I2 stacking fault on (0001) in a random wurtzite Al0.667Sc0.333N alloy, segregation not included; r2SCAN meta-GGA (remark: a relaxation didn't converge); dilation normal to the fault plane: 0.222 Å
clean Si(001)-2×1 with rebonded SB steps, reaction SiH2(g) → SiH2* (addition to dangling bonds; the Si atom bridges the two sites) at the two atoms of the upper terrace's last dimer (bare Si and bare Si), 4.73 nm² cell; r2SCAN+rVV10 (remark: not checked against measurements; a structure isn't fully relaxed; the steps were kept buckled, though a level form with spins is lower in some methods); E_rxn (product vs. separated reactants): -3.71 eV
atomic H adsorbed on Si-terminated PtSi(011) (axes b < a < c); RPBE//rev-vdW-DF2 (remark: the same calculation in rev-vdW-DF2 missed its lab check); E_form (ref. H2(g)): -0.59 eV
Mo(110) (clean surface), Mo(CO)6 adsorbed on a full inhibitor layer of (dimethylamino)trimethylsilane (bound by SiMe3(NMe2) → SiC5H14N* + ½ H2; 2.0 per nm²), 10 Pa gas pressure, 1.54 nm² cell; transition-state theory on r2SCAN+rVV10 (remark: not checked against measurements; it binds more strongly between the inhibitors; its electronic state is in doubt; with estimated vibrations); log10 of the fractional coverage of physisorbed or chemisorbed intact molecules in equilibrium with the gas at 250 °C, not counting reactions: -10.2